Relaxed structures from a DFT study of CH3C(CH)N adsorbed on Ni/Si-terminated NiSi(010) (axes b < a < c)

They can include metastable forms and reference structures, such as a clean host or a free molecule. Learned potentials proposed many of the starting structures, and made any amorphous part.

A slab (C3H4NNi40Si40), relaxed in rev-vdW-DF2 with the first 32 atoms held:
88
Lattice="11.2008 0 0 -5.6004 10.3126 0 0 0 25" pbc="T T F"
Ni 1.742 0.04 6
Ni 7.342 0.04 6
Si -0.473 0.931 6
Si 5.128 0.931 6
Ni 1.058 2.618 6
Ni 6.659 2.618 6
Si 3.273 3.509 6
Si 8.873 3.509 6
Ni 1.742 5.196 6
Ni 7.343 5.196 6
Si -0.473 6.087 6
Si 5.128 6.087 6
Ni 1.058 7.774 6
Ni 6.659 7.774 6
Si -2.328 8.666 6
Si 3.273 8.666 6
Si 2.328 1.647 7.682
Si 7.928 1.647 7.682
Ni -1.058 2.538 7.682
Ni 4.542 2.538 7.682
Si 0.473 4.225 7.682
Si 6.073 4.225 7.682
Ni -1.742 5.117 7.682
Ni 3.858 5.117 7.682
Si -3.273 6.803 7.682
Si 2.328 6.803 7.682
Ni -1.058 7.695 7.682
Ni 4.542 7.695 7.682
Si 0.473 9.382 7.682
Si 6.073 9.382 7.682
Ni -1.742 10.273 7.682
Ni 3.858 10.273 7.682
Ni 1.051 2.61 9.322
Si 3.24 3.491 9.325
Si 8.842 3.499 9.322
Ni 7.351 5.211 9.328
Si -0.447 6.111 9.328
Si 5.162 6.118 9.308
Si 3.265 8.711 9.348
Ni 1.743 0.046 9.398
Ni 7.331 0.048 9.389
Si -0.48 0.912 9.369
Si 5.135 0.913 9.365
Ni 6.668 2.619 9.397
Ni 1.74 5.205 9.354
Ni 1.042 7.801 9.357
Ni 6.669 7.802 9.353
Si -2.302 8.669 9.394
Ni -1.724 5.126 10.922
Ni 3.864 5.136 10.894
Ni -1.081 2.542 10.976
Ni 4.555 2.545 10.979
Si 0.514 4.14 11.027
Si 6.018 4.272 10.985
Si -3.278 6.773 11.034
Si 2.337 6.824 10.993
Ni 4.501 7.715 10.986
Si 6.032 9.383 11.036
Si 7.967 1.637 11.082
Si 2.347 1.703 11.056
Ni -1.11 7.639 11.131
Si 0.447 9.311 11.093
Ni -1.726 10.283 11.078
Ni 3.891 10.287 11.147
Ni 1.687 0.109 12.511
Ni 6.699 2.737 12.534
Ni 1.836 5.215 12.487
Ni 6.585 7.78 12.533
Ni 7.341 0.041 12.577
Si 5.273 0.97 12.616
Si 8.848 3.702 12.627
Ni 7.198 5.277 12.554
Ni 1.014 7.659 12.602
Si -2.514 8.659 12.645
Si -0.417 1.132 12.734
Ni 1.237 2.704 12.749
Si 3.356 3.553 12.675
Si 5.035 6.07 12.679
Si 3.132 8.56 12.683
Si -0.392 5.762 12.758
N -1.163 4.378 13.789
C -0.189 2.16 14.299
C -0.313 3.55 14.509
H 0.336 1.636 15.107
H 0.77 5.188 15.402
C 0.38 4.196 15.68
H 1.207 3.584 16.059
H -0.358 4.351 16.485

A slab (C3H4NNi40Si40), relaxed in rev-vdW-DF2 with the first 32 atoms held:
88
Lattice="11.2008 0 0 -5.6004 10.3126 0 0 0 25" pbc="T T F"
Ni 1.742 0.04 6
Ni 7.342 0.04 6
Si -0.473 0.931 6
Si 5.128 0.931 6
Ni 1.058 2.618 6
Ni 6.659 2.618 6
Si 3.273 3.509 6
Si 8.873 3.509 6
Ni 1.742 5.196 6
Ni 7.343 5.196 6
Si -0.473 6.087 6
Si 5.128 6.087 6
Ni 1.058 7.774 6
Ni 6.659 7.774 6
Si -2.328 8.666 6
Si 3.273 8.666 6
Si 2.328 1.647 7.682
Si 7.928 1.647 7.682
Ni -1.058 2.538 7.682
Ni 4.542 2.538 7.682
Si 0.473 4.225 7.682
Si 6.073 4.225 7.682
Ni -1.742 5.117 7.682
Ni 3.858 5.117 7.682
Si -3.273 6.803 7.682
Si 2.328 6.803 7.682
Ni -1.058 7.695 7.682
Ni 4.542 7.695 7.682
Si 0.473 9.382 7.682
Si 6.073 9.382 7.682
Ni -1.742 10.273 7.682
Ni 3.858 10.273 7.682
Si -0.439 0.874 9.332
Ni 1.068 2.616 9.323
Si 3.257 3.523 9.338
Si 8.818 3.55 9.296
Ni 1.76 5.23 9.331
Ni 6.652 7.776 9.343
Ni 1.756 0.033 9.379
Ni 7.347 0.047 9.365
Si 5.132 0.916 9.361
Ni 6.654 2.627 9.389
Ni 7.321 5.225 9.387
Si -0.479 6.13 9.355
Si 5.098 6.105 9.371
Ni 1.054 7.799 9.388
Si -2.317 8.656 9.376
Si 3.278 8.684 9.372
Ni -1.045 2.536 10.787
Si 0.474 4.253 10.926
Si 7.996 1.634 11.033
Si 2.325 1.668 11.046
Ni 4.527 2.523 10.989
Si 6.013 4.239 11.041
Si 6.087 9.336 11.04
Si 0.443 9.385 11.046
Ni -1.695 5.132 11.052
Ni 3.82 5.116 11.067
Si -3.292 6.82 11.063
Si 2.307 6.778 11.077
Ni -1.125 7.705 11.127
Ni 4.508 7.698 11.058
Ni -1.749 10.278 11.081
Ni 3.923 10.291 11.107
Ni 6.695 2.648 12.511
Ni 7.346 5.207 12.545
Ni 1.638 0.146 12.604
Ni 7.342 0.07 12.567
Ni 1.038 2.733 12.588
Si 8.852 3.49 12.557
Ni 1.026 7.788 12.563
Ni 6.63 7.805 12.626
Si 5.214 0.935 12.7
Si 3.283 3.448 12.689
Ni 1.713 5.144 12.653
Si -0.446 6.04 12.738
Si 5.214 6.032 12.714
Si 3.156 8.62 12.69
Si -2.492 8.719 12.739
Si -0.49 1.006 12.773
N -0.958 2.736 13.52
C 0.144 4.897 14.105
C -0.066 3.476 14.296
H 0.599 5.38 14.981
H 0.559 1.738 15.434
C 0.448 2.824 15.557
H 1.413 3.248 15.863
H -0.287 3 16.363

A slab (C3H4NNi40Si40), relaxed in rev-vdW-DF2 with the first 32 atoms held:
88
Lattice="11.2008 0 0 -5.6004 10.3126 0 0 0 25" pbc="T T F"
Ni 1.742 0.04 6
Ni 7.342 0.04 6
Si -0.473 0.931 6
Si 5.128 0.931 6
Ni 1.058 2.618 6
Ni 6.659 2.618 6
Si 3.273 3.509 6
Si 8.873 3.509 6
Ni 1.742 5.196 6
Ni 7.343 5.196 6
Si -0.473 6.087 6
Si 5.128 6.087 6
Ni 1.058 7.774 6
Ni 6.659 7.774 6
Si -2.328 8.666 6
Si 3.273 8.666 6
Si 2.328 1.647 7.682
Si 7.928 1.647 7.682
Ni -1.058 2.538 7.682
Ni 4.542 2.538 7.682
Si 0.473 4.225 7.682
Si 6.073 4.225 7.682
Ni -1.742 5.117 7.682
Ni 3.858 5.117 7.682
Si -3.273 6.803 7.682
Si 2.328 6.803 7.682
Ni -1.058 7.695 7.682
Ni 4.542 7.695 7.682
Si 0.473 9.382 7.682
Si 6.073 9.382 7.682
Ni -1.742 10.273 7.682
Ni 3.858 10.273 7.682
Ni 1.761 0.044 9.339
Si -0.434 0.942 9.317
Si 8.87 3.529 9.334
Ni 1.759 5.195 9.339
Si -0.455 6.111 9.349
Si 5.141 6.096 9.343
Si 3.244 8.672 9.335
Ni 7.324 0.057 9.389
Si 5.116 0.945 9.364
Ni 1.081 2.626 9.37
Ni 6.647 2.627 9.355
Si 3.279 3.476 9.376
Ni 7.342 5.204 9.355
Ni 1.044 7.797 9.365
Ni 6.669 7.792 9.379
Si -2.316 8.664 9.362
Si 7.993 1.699 10.993
Ni -1.042 2.562 10.98
Si 0.491 4.236 11.026
Si 6.031 4.19 11.018
Ni -1.7 5.136 11.007
Ni 3.857 5.1 10.993
Si -3.239 6.795 11.033
Si 2.342 6.791 11.022
Ni 4.513 7.704 10.984
Si 6.048 9.426 11.024
Ni -1.726 10.256 11.042
Ni 3.88 10.295 10.952
Si 2.29 1.57 11.11
Ni 4.504 2.49 11.123
Ni -1.079 7.715 11.106
Si 0.448 9.384 11.069
Ni 6.592 7.772 12.448
Ni 7.412 0.118 12.476
Ni 6.753 2.685 12.546
Ni 7.338 5.203 12.52
Ni 1.013 2.67 12.598
Ni 1.754 5.237 12.589
Si 5.187 6.034 12.622
Ni 1.092 7.807 12.569
Si 3.206 8.663 12.616
Ni 1.613 0.048 12.719
Si -0.475 0.932 12.659
Si 3.157 3.491 12.668
Si 8.886 3.517 12.683
Si -0.367 6.059 12.669
Si -2.474 8.654 12.697
Si 5.277 0.948 12.754
N 4.611 0.869 14.301
C -2.79 9.543 14.278
C 3.598 0.292 14.87
H -3.474 9.044 14.977
C 3.213 0.724 16.266
H 2.129 0.899 16.329
H 3.755 1.633 16.55
H -2.143 10.236 16.983

A slab (C3H4NNi40Si40), relaxed in rev-vdW-DF2 with the first 32 atoms held:
88
Lattice="11.2008 0 0 -5.6004 10.3126 0 0 0 25" pbc="T T F"
Ni 1.742 0.04 6
Ni 7.342 0.04 6
Si -0.473 0.931 6
Si 5.128 0.931 6
Ni 1.058 2.618 6
Ni 6.659 2.618 6
Si 3.273 3.509 6
Si 8.873 3.509 6
Ni 1.742 5.196 6
Ni 7.343 5.196 6
Si -0.473 6.087 6
Si 5.128 6.087 6
Ni 1.058 7.774 6
Ni 6.659 7.774 6
Si -2.328 8.666 6
Si 3.273 8.666 6
Si 2.328 1.647 7.682
Si 7.928 1.647 7.682
Ni -1.058 2.538 7.682
Ni 4.542 2.538 7.682
Si 0.473 4.225 7.682
Si 6.073 4.225 7.682
Ni -1.742 5.117 7.682
Ni 3.858 5.117 7.682
Si -3.273 6.803 7.682
Si 2.328 6.803 7.682
Ni -1.058 7.695 7.682
Ni 4.542 7.695 7.682
Si 0.473 9.382 7.682
Si 6.073 9.382 7.682
Ni -1.742 10.273 7.682
Ni 3.858 10.273 7.682
Si 5.139 0.953 9.349
Si 8.849 3.47 9.343
Ni 1.748 5.201 9.347
Si -0.438 6.093 9.309
Si 5.15 6.068 9.338
Ni 6.668 7.792 9.333
Si -2.322 8.689 9.347
Si 3.241 8.702 9.313
Ni 1.746 0.061 9.359
Ni 7.343 0.057 9.386
Si -0.485 0.938 9.385
Ni 1.055 2.635 9.377
Ni 6.661 2.624 9.372
Si 3.282 3.529 9.371
Ni 7.331 5.192 9.369
Ni 1.058 7.791 9.352
Ni -1.772 5.108 10.893
Ni 4.533 7.709 10.88
Si 2.352 1.659 11.037
Si -3.219 6.834 10.987
Si 2.293 6.754 11.03
Ni -1.032 7.683 10.99
Si 6.071 9.371 11.026
Ni -1.7 10.303 11.008
Si 7.936 1.619 11.092
Ni -1.094 2.545 11.074
Ni 4.529 2.557 11.064
Si 6.064 4.226 11.067
Si 0.446 4.264 11.054
Ni 3.9 5.15 11.081
Si 0.476 9.356 11.069
Ni 3.895 10.244 11.124
Ni 1.791 0.062 12.543
Ni 6.814 7.876 12.541
Ni 1.057 2.678 12.559
Ni 6.674 2.673 12.604
Si 3.137 3.57 12.636
Ni 7.289 5.329 12.568
Ni 1.772 10.299 12.61
Si -0.327 0.917 12.673
Si 5.26 0.889 12.667
Si 8.782 3.597 12.68
Ni 1.609 5.271 12.747
Si -0.632 5.992 12.673
Si 5.138 6.37 12.699
Ni 0.991 7.686 12.705
Si 3.196 8.494 12.658
Si -2.252 8.692 12.698
N 3.984 7.291 13.783
C 1.709 6.699 14.256
C 3.059 6.635 14.578
H 1.011 6.378 15.039
H 4.414 5.222 15.467
C 3.595 5.896 15.77
H 2.816 5.301 16.262
H 4.025 6.611 16.49

A slab (C3H4NNi40Si40), relaxed in rev-vdW-DF2 with the first 32 atoms held:
88
Lattice="11.2008 0 0 -5.6004 10.3126 0 0 0 25" pbc="T T F"
Ni 1.742 0.04 6
Ni 7.342 0.04 6
Si -0.473 0.931 6
Si 5.128 0.931 6
Ni 1.058 2.618 6
Ni 6.659 2.618 6
Si 3.273 3.509 6
Si 8.873 3.509 6
Ni 1.742 5.196 6
Ni 7.343 5.196 6
Si -0.473 6.087 6
Si 5.128 6.087 6
Ni 1.058 7.774 6
Ni 6.659 7.774 6
Si -2.328 8.666 6
Si 3.273 8.666 6
Si 2.328 1.647 7.682
Si 7.928 1.647 7.682
Ni -1.058 2.538 7.682
Ni 4.542 2.538 7.682
Si 0.473 4.225 7.682
Si 6.073 4.225 7.682
Ni -1.742 5.117 7.682
Ni 3.858 5.117 7.682
Si -3.273 6.803 7.682
Si 2.328 6.803 7.682
Ni -1.058 7.695 7.682
Ni 4.542 7.695 7.682
Si 0.473 9.382 7.682
Si 6.073 9.382 7.682
Ni -1.742 10.273 7.682
Ni 3.858 10.273 7.682
Si 5.165 0.917 9.32
Ni 6.667 2.627 9.336
Si 3.248 3.532 9.327
Si 8.858 3.521 9.343
Ni 7.35 5.214 9.348
Ni 1.049 7.771 9.331
Si -2.342 8.662 9.348
Ni 1.752 0.06 9.352
Ni 7.357 0.052 9.375
Si -0.475 0.94 9.364
Ni 1.056 2.634 9.402
Ni 1.724 5.206 9.38
Si -0.507 6.09 9.373
Si 5.135 6.099 9.352
Ni 6.651 7.792 9.378
Si 3.271 8.675 9.353
Ni 4.557 2.531 10.908
Ni -1.111 2.543 11.03
Si 0.403 4.242 11.043
Si 6.102 4.207 10.999
Si 2.335 6.811 11.023
Ni -1.094 7.68 11.038
Ni 4.517 7.722 11.042
Si 0.492 9.307 11.012
Si 6.054 9.425 11.017
Ni -1.712 10.273 10.993
Si 2.404 1.667 11.055
Si 7.862 1.681 11.112
Ni -1.797 5.106 11.087
Ni 3.912 5.12 11.052
Si -3.29 6.782 11.071
Ni 3.869 10.296 11.076
Ni 1.104 2.683 12.525
Ni 1.738 5.233 12.526
Ni 6.643 7.854 12.527
Ni 7.351 0.033 12.574
Ni 1.754 0.093 12.564
Si 5.247 0.769 12.602
Ni 1.059 7.777 12.596
Si -0.373 0.966 12.684
Si 8.786 3.437 12.709
Si 3.268 3.555 12.679
Ni 7.324 5.191 12.696
Si -0.396 6.037 12.718
Si 5.102 6.144 12.687
Si 3.186 8.617 12.721
Si -2.4 8.663 12.675
Ni 6.472 2.682 12.763
C 4.611 3.113 13.939
N 5.817 5.27 13.992
C 5.62 3.986 14.442
H 4.381 2.272 14.609
C 6.354 3.619 15.714
H 7.347 4.085 15.74
H 6.457 2.533 15.833
H 5.777 4.011 16.568
